Computed values

Formula	Space group	Method	Calculated min. direct gap (G0W0, incl. SOC) [eV]	Calculated minimum direct gap minus fundamental gap from G0W0 with spin-orbit coupling [eV]
LiHg2InS4	Pmn21	G0W0 from r2SCAN (with r2SCAN's spin-orbit coupling added)	2.06	0.00